Relaxed structures from a DFT study of the reaction Cu(P(CH3)3)(acac)* → Cu(acac)* + P(CH3)3* on Al-terminated θ-CuAl2(001) precovered with 5.5 C2H5 per nm²

They can include metastable forms and reference structures, such as a clean host or a free molecule. Learned potentials proposed many of the starting structures, and made any amorphous part.

A slab (Al80C20Cu30H50), relaxed in rev-vdW-DF2 with the first 60 atoms held:
180
Lattice="13.5152 0 0 0 13.5152 0 0 0 27.5" pbc="T T F"
Al 2.275 0.068 6
Al 5.474 0.428 6
Al 13.447 2.275 6
Al 3.131 2.635 6
Al 7.681 2.771 6
Al 10.88 3.131 6
Al 5.338 4.978 6
Al 8.537 5.338 6
Al 13.087 5.474 6
Al 2.771 5.834 6
Al 10.744 7.681 6
Al 0.428 8.041 6
Al 4.978 8.177 6
Al 8.177 8.537 6
Al 2.635 10.384 6
Al 5.834 10.744 6
Al 10.384 10.88 6
Al 0.068 11.24 6
Al 8.041 13.087 6
Al 11.24 13.447 6
Cu 0 0 7.218
Cu 9.461 1.352 7.218
Cu 5.406 2.703 7.218
Cu 1.352 4.055 7.218
Cu 10.812 5.406 7.218
Cu 6.758 6.758 7.218
Cu 2.703 8.109 7.218
Cu 12.164 9.461 7.218
Cu 8.109 10.812 7.218
Cu 4.055 12.164 7.218
Al 3.987 0.924 8.435
Al 7.186 1.284 8.435
Al 11.736 1.419 8.435
Al 1.419 1.779 8.435
Al 9.393 3.627 8.435
Al 12.591 3.987 8.435
Al 3.627 4.122 8.435
Al 6.826 4.482 8.435
Al 1.284 6.33 8.435
Al 4.482 6.69 8.435
Al 9.033 6.826 8.435
Al 12.232 7.186 8.435
Al 6.69 9.033 8.435
Al 9.889 9.393 8.435
Al 0.924 9.529 8.435
Al 4.122 9.889 8.435
Al 12.096 11.736 8.435
Al 1.779 12.096 8.435
Al 6.33 12.232 8.435
Al 9.529 12.591 8.435
Cu 0 0 9.653
Cu 9.461 1.352 9.653
Cu 5.406 2.703 9.653
Cu 1.352 4.055 9.653
Cu 10.812 5.406 9.653
Cu 6.758 6.758 9.653
Cu 2.703 8.109 9.653
Cu 12.164 9.461 9.653
Cu 8.109 10.812 9.653
Cu 4.055 12.164 9.653
Al 5.267 4.962 10.732
Al 13.1 5.558 10.74
Al 8.313 8.489 10.679
Al 2.534 10.394 10.696
Al 5.477 0.443 10.786
Al 10.916 3.123 10.772
Al 2.739 5.814 10.812
Al 4.968 8.177 10.826
Al 5.837 10.724 10.809
Al 8.034 13.1 10.77
Al 2.298 0.122 10.889
Al 13.501 2.252 10.856
Al 7.644 2.754 10.866
Al 8.526 5.347 10.86
Al 10.852 7.667 10.901
Al 0.429 8.115 10.878
Al 10.41 10.888 10.949
Al 13.486 11.26 10.861
Al 11.218 13.401 10.869
Al 3.126 2.652 10.994
Cu 9.394 1.356 12.139
Cu 6.755 6.766 12.091
Cu 2.693 8.109 12.113
Cu 8.132 10.845 12.104
Cu 4.075 12.121 12.081
Cu 0.024 0.014 12.205
Cu 5.359 2.664 12.166
Cu 1.36 4.051 12.159
Cu 10.731 5.497 12.169
Cu 12.177 9.436 12.236
Al 4.409 6.456 12.9
Al 6.79 9.023 12.919
Al 1.808 11.758 12.933
Al 6.379 12.511 12.926
Al 11.672 1.541 13.016
Al 9.306 3.661 13.018
Al 12.509 4.098 13.009
Al 6.771 4.486 12.993
Al 1.029 6.374 12.96
Al 9.733 9.1 13.008
Al 4.187 9.843 12.994
Al 4.051 0.819 13.218
Al 9.095 12.754 13.343
Al 3.568 4.001 13.519
Al 12.732 11.516 13.528
Al 7.211 1.57 13.625
Al 0.783 2.066 13.592
Al 8.785 6.562 13.622
Al 11.957 7.249 13.6
Al 0.943 9.164 13.598
C 5.4 9.347 14.695
H 5.048 8.333 14.949
H 6.508 9.27 14.874
C 3.817 0.508 15.197
H 2.861 12.06 15.245
C 9.306 12.717 15.317
H 1.732 13.409 15.432
H 4.814 0.111 15.46
H 5.955 2.59 15.48
C 3.569 4.183 15.542
H 3.113 7.762 15.513
H 11.257 11.042 15.529
H 5.221 11.377 15.537
C 12.303 11.377 15.477
H 8.805 0.135 15.615
C 6.956 2.132 15.568
C 0.741 2.258 15.604
H 0.369 4.431 15.635
H 7.923 5.175 15.639
C 8.449 6.143 15.583
C 11.847 6.967 15.598
C 1.238 8.891 15.589
H 10.356 12.862 15.587
H 3.74 1.465 15.726
H 11.374 5.972 15.689
H 4.583 6.119 15.692
C 2.742 13.063 15.688
H 7.64 2.973 15.77
H 2.572 4.58 15.797
H 1.685 6.757 15.752
C 4.952 10.34 15.787
H 12.892 10.499 15.776
H 9.168 10.573 15.773
H 7.62 11.428 15.829
H 12.437 3.443 15.913
H 5.665 4.734 15.904
H 12.889 6.814 15.925
H 1.661 9.851 15.942
H 3.862 10.299 15.925
H 0.253 1.358 16.004
H 1.769 2.249 15.989
H 3.636 3.205 16.04
H 9.43 5.964 16.05
C 2.134 7.732 16.014
C 0.006 3.503 16.11
C 4.647 5.103 16.115
H 6.606 7.206 16.075
H 10.174 8.288 16.112
H 0.265 8.796 16.092
C 8.694 11.529 16.057
H 12.179 13.481 16.135
H 8.063 8.204 16.267
C 7.661 7.183 16.386
H 6.588 0.169 16.529
C 11.153 7.98 16.509
C 12.578 12.509 16.467
H 11.746 8.898 16.62
H 0.141 12.642 16.625
C 6.958 1.178 16.772
H 5.418 10.092 16.755
H 2.773 12.926 16.784
H 2.319 7.715 17.103
H 7.966 1.055 17.193
H 0.129 3.637 17.199
H 4.563 5.206 17.212
H 8.788 11.626 17.153
H 7.672 6.96 17.466
H 10.982 7.578 17.523
H 12.129 12.299 17.453
H 6.319 1.567 17.583
